| compound | space group | system | method | remark | ²⁹Si isotropic hf coupling (Axx + Ayy + Azz)/3 [MHz] | anisotropic HF interaction constant b for ²⁹Si (defined by A∥ = a + 2b) [MHz] |
|---|---|---|---|---|---|---|
| diamond cubic Si | Fd-3m | Pd on Si's site, charge -1, spin 1/2, about C1 symmetry, nucleus: Si with 3 Si at 2.34 to 2.37 Å and 1 Pd at 2.35 Å, 2.35 Å from the atom with the most spin | r²SCAN on HSE06 geometries | not the lowest state that a search found; the ground state is unsure; rough, as it's sensitive to the k-mesh; the isotropic part lacks core polarization | -130 | -18.8 |